{"formula": "AlMn₂LaMg", "sg": "I4̄m2", "xc": "PET-OMat-S (machine-learned potential)", "remark": "doubtful: it relaxed to a cell whose proportions differ from the given one's by over 8%", "bulk modulus [GPa]": 54}
{"formula": "SnOs₂Ti", "sg": "Fm3̄m", "xc": "RPA@r²SCAN", "formation energy [eV/atom]": -0.31}